Q: What does DFT-HSE06 give for an O vacancy with added Cl near the interface of amorphous SiO2 on amorphous InGaZnO4 (model 2) (3.2 Å into the amorphous InGaZnO4 from interface 1) (remark: one site in one model; not checked against measurements)?
A: The binding energy (positive if bound) relative to a free Cl atom (charge +1 before and after) is 3.81 eV and the binding energy (positive if bound) relative to a free Cl atom (Fermi level at the CBM of amorphous InGaZnO4) is 3.18 eV.

Task: estimate the HISS result for a C dangling bond (backed by three C, a C on a Si site of the top layer) with added Cl near the interface of SiO2 on the polar faces of 4H-SiC (model 4) (in the 4H-SiC, 1.1 Å away from interface 1 with SiO₂, Si face (0001)) (remark: one site in one model; the site was built around H, so may be tight; a lower structure may be missing; not checked against measurements).
Answer: binding energy (positive if bound) relative to a free Cl atom (charge 0 before and after) 2.42 eV, binding energy (positive if bound) relative to a free Cl atom (Fermi level at the VBM of 4H-SiC) 0.76 eV, binding energy (positive if bound) relative to a free Cl atom (Fermi level at mid-gap of 4H-SiC) 2.42 eV and binding energy (positive if bound) relative to a free Cl atom (Fermi level at the CBM of 4H-SiC) 2.42 eV